Calculated properties

Crystal  Symmetry  Case  Functional  Remark  Result
monoclinic NaLiTaNbO6  C2, monoclinic  -  DFT-PBEsol  -  avg. distance from Li to its 4 NNs 2.025 angstrom; avg. distance from Na to its 4 NNs 2.341 angstrom
rhombohedral InGaN2  R3m, rhombohedral  -  DFT-PBEsol  -  a-axis length 3.347 angstrom; lattice parameter c 16.53 angstrom
tetragonal SnSi2  I41/amd, tetragonal  (100)-oriented surface, H-passivated thin film, t = 8.2 Å  HSEsol  -  calculated band gap 1.3 eV
trigonal PdTeSe  P3m1, trigonal  neutral Te-on-Pd antisite defect, 27-atom simulation cell  DFT-r2SCAN  -  density of states N(E) averaged over approximately EF ± 0.4 eV 0.399 states/eV per atom
trigonal Ga2AlAs3  P3m1, trigonal  neutral Al-on-Ga antisite defect (site 2 of 2), 24-site supercell, all Δμ = 0 relative to the elemental phases  vdW-DF  doubtful: it includes the strain energy of another functional's geometry  energy of formation -0.6 eV
Cd2ZnS3  I-4m2  (100) surface, 6.1 Å film  DFT-PBE  -  ionization energy 5.9 eV
orthorhombic TaW3Si8  Cmmm, orthorhombic  -  DFT-PBEsol  -  atomic volume 14 Å^3/atom
La2Al3Si  P-6m2  -  DFT-PBEsol  -  a-axis length 4.337 angstrom; lattice parameter c 8.651 angstrom
monoclinic TiSn3S4Te2Se2  Cm, monoclinic  -  PBE+rVV10L  doubtful: it includes the strain energy of another functional's geometry  E_form -0.5 eV/atom
Sb2SeTe2  R-3m  -  PBE+D3(BJ)  -  a-axis length 4.190 angstrom; lattice parameter c 58.38 angstrom; density 6.483 g/cc; average nearest-neighbour interatomic distance 2.957 angstrom; mean interlayer spacing ⟨d⟩ 9.730 angstrom
trigonal MnFeTe2  P-3m1, trigonal  -  MACE-MPA-0 (machine-learned potential)  -  E_form 0.0 eV/atom
BiSbTe3  -  neutral Sb vacancy defect in a sheet, 20-atom simulation cell  DFT-PBEsol  doubtful: the cell, or its vacuum, may be too small for this result  thickness t measured between outermost atomic centres 7.652 angstrom; average nearest-neighbor outward relaxation at the defect site 0.166 angstrom; largest displacement magnitude among host-lattice atoms 0.820 angstrom
orthorhombic TaWO4  Cmmm, orthorhombic  (010)-oriented surface, thickness t = 14.2 Å  DFT-PBE  -  average nearest-neighbour interatomic distance 1.985 angstrom; extent of the slab's atomic coordinates along the surface normal 13.88 angstrom; separation of the closest pair of atoms 1.867 angstrom
titanium(III) nitride  -  neutral H in an interstitial position, supercell of 32 atoms, under nitrogen-rich conditions  PET-OMat-S (machine-learned potential)  -  energy of formation 2.2 eV
tetragonal ZrMnAuIn  P4mm, tetragonal  -  DFT-PBE  -  atomic volume 19 Å^3/atom
monoclinic Al6PAs5  Pm, monoclinic  -  GFN1-xTB (tight binding)  -  shear modulus (VRH average) 29.36 GPa; isotropic Young's modulus in the Voigt–Reuss–Hill (VRH) scheme 77.05 GPa; Γ-point frequency of the computational cell's topmost phonon branch 405.9 cm^-1; isotropic Poisson ratio (VRH) 0.312; empirically estimated Vickers hardness 4.434 GPa; longitudinal sound velocity vl (polycrystalline) 5.435 km s⁻¹